Calculated properties

At the r2SCAN level, Au6ZnCu2 in P-1 (remark: doubtful: the cell and its end members may not have kept one structure) shows a mixing energy relative to Au2Cu and Au2Zn in the C2/m structure of -8.518 meV atom⁻¹.